Simulation summary

crystal & space group & case & functional & remark & result \\
\hline
4H-silicon carbide & P6_3mc, No. 186 & molybdenum interstitial, 4H polytype, charge 0, atom: C with 4 Si at 1.87 to 2.02 Å and 1 Mo at 2.31 Å, 2.3 Å from the defect & HSE06 ΔSCF on r2SCAN geometries & such values missed their lab check & C 1s core-level shift relative to the same site in the perfect crystal 0.37 eV; C 1s BE shift referenced to the mean over C sites in the pristine host 0.40 eV \\
Zr2CuS4 & Fd-3m, No. 227 & relaxed using the r2SCAN functional & r2SCAN + spin-orbit coupling & - & ⟨vF⟩ 4.59 ×10⁵ m/s \\
rutile cell of 8 TiO2 formula units with 2 Ti replaced with Y and 1 O atom removed & - & lowest-energy configuration found, (101) film coherently strained to MoO2, space group P1, ideal rutile axes & LDA & not checked against measurements & lattice parameter a 4.631 Å; lattice constant b 4.823 Å; lattice parameter c 3.094 Å; volume per formula unit 34.35 Å^3; max. cell-angle deviation from 90° 6.2 deg \\
InAs (space group F-43m) doped with 5.6×10²⁰ cm⁻³ Te occupying 3.12% of the As sublattice & - & regular array of uncharged dopant atoms, r2SCAN+rVV10-optimized cell of the undoped host, spin-orbit effects omitted & r2SCAN & not checked against measurements & EF relative to the CB edge (undoped host, rigid bands, equal number of added electrons) 1.313 eV; rigid-band density of states at the Fermi level of the undoped host at the same electron concentration 3.1e+21 per eV per cm³ \\
nitrided SiO2 on Si(001) & - & added S atom (bonded to 2 Si at 2.10 Å with an angle of 108°; 2.1 Å into the amorphous SiO2 from the interface) at an N dangling bond (backed by two Si) with S in place of the N (charge 0; 2.1 Å into the amorphous SiO2 from the interface) in a stack & HSE06 ΔSCF & atoms' shifts narrowly missed their lab check; one small model of the interface & depth of the S 2p3/2 core level below the Si valence band maximum, calibrated using one measured XPS peak 161.90 eV \\
clean Ru(0001) surface versus an a-SiO2 surface with 4.1 OH groups per nm² & - & initial uptake of (2,4-dimethylpentadienyl)(ethylcyclopentadienyl)ruthenium after the inhibitor acetylacetone (enol) (100 Pa; a full layer wherever it stays), precursor partial pressure 10 Pa & transition-state theory on rev-vdW-DF2//r2SCAN+rVV10 (no better than guessing on published processes) & this method missed its lab check on sticking probabilities; first steps on ideal surfaces, not a film's selectivity; one patch of a glass that a learned potential made; the slab has a lower form; this approach missed its lab check on selectivity; uptake on Ru(0001) may be too high; uptake on SiO2 is rough & log10(R_Ru(0001)/R_SiO2) for uptake at 250 °C -3.4; log10(R_Ru(0001)/R_SiO2) for uptake at 350 °C -3.8 \\
Cd at the Σ9 symmetric tilt grain boundary with [1-10] tilt axis and (221) habit plane in fcc Al & - & on an Al site at a distance of 0.6 Å from the grain boundary plane, 1 solute atom per 0.96 nm² of boundary & r2SCAN & this method missed its lab check & energy change on moving the solute from a substitutional site in bulk Al to the segregation site -0.28 eV \\
monoclinic HfO2 & P21/c & vacancy of Hf next to a vacancy of O, charge -3, spin 1/2, on the O site with 3 Hf at a mean 2.08 Å, about C1 symmetry, nucleus: Hf with 6 O at 2.04 to 2.24 Å, 3.38 Å from the atom with the most spin & r2SCAN on HSE06 geometries & hardly checked against measurements for such a metal; the orbital term is left out, and may be large; the isotropic part lacks core polarization & ¹⁷⁷Hf isotropic hyperfine parameter a_iso 152 MHz; b(¹⁷⁷Hf) in A∥ = a + 2b 10.6 MHz \\
O interstitial in low-density amorphous InGaZnO4 (5.24 g/cm³) & - & site with a peroxo group for q = 0, binding Ga (1.93 Å) and In (2.28 Å) through one O, Zn (1.96 Å) and In (2.22 Å) through the other & HSE06 (relaxed in HSE06) & a learned potential made the glass; not checked against measurements, and a related check on crystals missed; the RPA puts such levels lower in energy; one site in one model & (2−/0) defect level below the bottom of the conduction band 0.92 eV \\
C & Fd-3m & Si on C's site next to a vacancy of C, in its lowest form at each charge & HSE06 & - & lowest diagonal component of the elastic dipole tensor in its principal axes, for charge state -1 and a Fermi level at the valence band edge (positive if it swells the crystal) -21.6 eV; middle principal elastic dipole moment at charge -1, Fermi level at VBM (sign convention: positive expands the crystal) 21.2 eV; P_max(q = -1, EF = E_VBM), largest eigenvalue of the elastic dipole tensor (positive = expansion) 27.1 eV \\
titanium monosilicide & Pnma, No. 62 & silicon self-interstitial & r2SCAN + dilute-defect thermodynamics & not checked against measurements & low-temperature effective formation energy at exact stoichiometry 4.41 eV \\
TiN(100) (clean surface) & - & HCOOH adsorbed, at a gas pressure of 10 Pa, in a 1.16 nm² simulation cell & transition-state theory on r2SCAN+rVV10 & not checked against measurements & common logarithm of the fraction of sites occupied by the intact molecule at equilibrium at 250 °C, disregarding reactions -1.6 \\
aqueous-phase conversion of [CrO3(OH)]⁻ to [CrO4]²⁻ with release of H⁺ & - & - & r2SCAN-D4/SMD//B3LYP-D4 with no outer waters and a literature proton hydration energy & the same calculation in ωB97M-V/SMD missed its lab check; the method's mean absolute error on like measurements is 4.0 log units & pK_a at 25 °C 9.9 \\
W(110) (clean surface) & - & ordered monolayer of the sulfonic acid C10H5F17O3S (R-SO3H → RSO3* + ½ H2, R = 1H,1H,2H,2H-perfluorodecyl), 2.83 molecules/nm², 1 per cell & optB88-vdW on rev-vdW-DF2 geometries & not checked against measurements & monolayer formation energy per molecule from the uncoated substrate and the vapor (negative values favorable) -3.58 eV \\
amorphous In-Ga-Zn oxide (In:Ga:Zn = 3:1:2) & - & O atom (neighbours Zn at 1.98 Å (which has 4 O), In at 2.13 Å (6 O), In at 2.19 Å (6 O), In at 2.23 Å (5 O)), defect-free, quenched sample 2 & LAK ΔSCF on r2SCAN geometries & not checked against measurements; a learned potential made the glass & ΔBE(O 1s) relative to the O mean in the defect-free film -0.53 eV \\
interstitial Cl in the subsurface of Al/Rh-terminated RhAl(110) & - & 1.3 Cl atoms/nm², lowest-energy site 2.15–4.3 Å below the surface & r2SCAN+rVV10 on rescaled rev-vdW-DF2 geometries & the same calculation in rev-vdW-DF2 missed its lab check on pure metals & reaction energy for HCl(g) → Cl(absorbed) + ½ H2(g) (negative if exothermic) 7.65 eV; relative energy (on-surface chlorine taken as zero) 8.97 eV \\
amorphous mixed oxide of indium, gallium and zinc in the atomic proportions 1:3:2 & - & O atom (bonded to 1 In, 1 Ga and 1 Zn at 1.84 to 2.05 Å), pristine, quenched model 5 & r2SCAN & such values missed their lab check; a learned potential made the glass; the sign means little, as η is near 1 & NQCC C_Q for ¹⁷O 4.63 MHz; asymmetry ηQ of the quadrupole coupling tensor 0.90 \\
interstitial O in a stack of amorphous Al2O3 between W(110) electrodes with 6.2 more O per nm² & - & interface 1, 8.6 Å from the electrode's outermost plane, within the amorphous Al2O3, 8.8×10¹³ per cm² & r2SCAN & one site in one model; includes a wider rearrangement of the stack; a lone defect's would differ; only one void was searched; not checked against measurements & formation energy at the metal gate Fermi level, chemical potential from O2 molecules -3.83 eV \\
AlHCp adsorbed on Al-terminated RuAl(100) & - & - & rev-vdW-DF2 & - & q_Bader(ads) 0.16 e; adsorption-induced work function change at a coverage of one adsorbate per 1.07 nm² -0.15 eV; highest harmonic vibrational frequency of the adsorbate 3138 cm⁻¹ \\
reactant complex of the gas-phase oxidative addition Ir(EtCp) + SiH2Cl2 → IrH(SiHCl2)(EtCp) & - & spin multiplicity 3 & ωB97M-V//ωB97X-D3(BJ) & not checked against measurements; strong spin-orbit coupling is left out & ΔH(298 K) relative to separated reactants -106.0 kJ mol⁻¹ \\
a-InZnO (In:Zn = 1:5) & - & O atom (bonded to 1 In and 3 Zn; 3.01 Å from the defect) at an O vacancy holding one H (charge +1; as H on metal; the missing O was bonded to 4 Zn; nearest metals Zn at 2.0 Å, Zn at 2.1 Å, Zn at 2.2 Å, Zn at 2.6 Å and Zn at 3.6 Å) & LAK on r2SCAN geometries & such values missed their lab check; a learned potential made the glass; includes a lasting rearrangement of the glass & NQCC C_Q for ¹⁷O -1.51 MHz \\
clean Si0.75Ge0.25(001)-2×1, strained to the lattice of Si (−1.0%) & - & reaction SiH3CH3(g) → SiH2CH3* + H* (dissociative adsorption) at the two atoms of one dimer (bare Ge and bare Ge), 2.36 nm² cell & transition-state theory on r2SCAN+rVV10 & this method missed its lab check on barriers; one random arrangement of the alloy & lg(r/s⁻¹) per free surface site, gas → TS, 1 Torr, 400 °C 1.1; lg(r/s⁻¹) per free surface site, gas → TS, 1 Torr, 600 °C 1.4; lg(r/s⁻¹) per free surface site, gas → TS, 1 Torr, 800 °C 1.6; lg(r/s⁻¹) per free surface site, gas → TS, 1 Torr, 1000 °C 1.8; log10 of the surface reaction rate constant in s⁻¹, starting from the adsorbed state, at 400 °C 8.0; log10 of the surface reaction rate constant in s⁻¹, starting from the adsorbed state, at 600 °C 9.0 \\
CH2NCH2* + O* -> CH2NCH* + OH* on Cu (111) & - & - & rev-vdW-DF2 & not checked against measurements & surface reaction energy ΔE, each adsorbate in its own cell 0.06 eV \\
gaseous Ni(O)H & - & name: hydridooxonickel & ωB97M-V without VV10//ωB97X-D3(BJ) & not checked against measurements; a ground state's spin is unsure & static isotropic electronic polarizability α_iso 4.84 Å^3 \\